DFT results

With HISS, we obtain for chlorine incorporated in place of oxygen in an amorphous oxide of In, Ga and Zn in the atomic ratio 1:1:2 (at an O site originally bonded to Zn at 1.93 Å, Zn at 2.01 Å, In at 2.08 Å, Zn at 2.11 Å) (remark: a learned potential made the glass; not checked against measurements; one site in one model; includes a lasting rearrangement of the glass) a reaction energy of filling the O vacancy (negative if favourable) (from ½Cl2, charge 0 when empty and +1 when filled, Fermi level at the conduction band minimum) of -1.46 eV.